Computed values

DFT-HSE06 gives a two-dimensional structure of Ga₂Te₂Se an electron affinity of 3.77 eV.